DFT results

According to DFT-PBE, Mg3ZnO4 in Pmmm (+2.25% shear strain between [001] and [100]) has a hole effective mass m$_{h}$* harmonically averaged over directions of 1.516 m₀, an E$_{strain}$ of 1.054 meV/atom and a tangential stress of 1.541 GPa.
At the DFT-PBEsol level, the Co-Cu compound Co$_{2}$Cu in I4/mcm, no. 140 shows a volume of 11.4 Å³ per atom.
According to DFT (r2SCAN), SnHfSi$_{2}$O$_{8}$ in Cmmm, no. 65 has a frequency of the lowest Γ-point optical mode (negative values denote imaginary frequencies) of 91.45 cm⁻¹.
According to DFT (r2SCAN), MgLaLuO$_{4}$ (magnesium lanthanum lutetium oxide) in I4mm, no. 107 (at p = 3 GPa) has a computed E$_{g}$ of 3.36 eV.
According to DFT-PBEsol, SrC$_{2}$N$_{2}$Se$_{2}$ in C2/c, no. 15 has a volume of 20.0 Å³ per atom.
According to DFT-PBEsol, GaAlP2 in R3m has a length of lattice vector a of 3.857 Å, a c of 18.89 Å, a density of 3.246 g/cc, an average nearest-neighbour interatomic distance of 2.361 Å, a distance from aluminum to the closest atom in its first coordination shell of 2.362 Å and a longest Al–neighbour distance in the first coordination sphere of 2.367 Å.
At the DFT (r2SCAN) level, ilmenite-type lithium metatantalate in R-3, no. 148 (remark: doubtful: it includes the strain energy of another functional's geometry) shows a structural energy difference relative to the C2/c form of -18.06 meV/atom.
At the PBE+D3(BJ) level, B$_{2}$NP in P-6m2, no. 187 (remark: without LO-TO splitting) shows a highest-frequency Γ mode without LO–TO splitting of 1347 cm⁻¹.